Calculated properties

Sm2VFeO6 (P21/c, no. 14)
functional: PBE+U
lattice parameter along the a axis: 5.426 Å
unit-cell edge length b: 5.710 Å
c: 9.469 Å
lattice parameter β (conventional cell): 124.8 deg